Computed values

| Crystal | Symmetry | Case | experiment | Theory | Remark | Magnetic moment [μB per atom] |
|---|---|---|---|---|---|---|
| (10-10) Au₂V₄CN surface | P-3m1 | 5.0 Å film | - | r2SCAN meta-GGA | doubtful | 0.37 |
| Pd₁₂Fe₂ZnMg | I4/mmm | - | - | TM | - | 0.54 |
| CrAl2 | - | (001) film, about 12 Å thick, with Ga for the outermost Al | - | HSEsol | - | 1.14 |
| RbMnSe2 | I-4m2 | (100) surface, 5.9 Å film | - | r2SCAN meta-GGA | - | 1.00 |
| (11-20) AgCo₃ surface | P-6m2 | 3.9 Å film | - | WC | - | 1.39 |
| Os₂PuSi₂ | I4/mmm | - | - | HSE03 | - | 0.98 |
| tetragonal SFRO | - | - | saturation moment per atom 0.26 μB (double perovskite, 4.2 K, at 5 T) | r2SCAN meta-GGA | doubtful | 0.30 |
| Co3Pd | - | (0001) film, about 8 Å thick | - | GGA-PBEsol | - | 1.41 |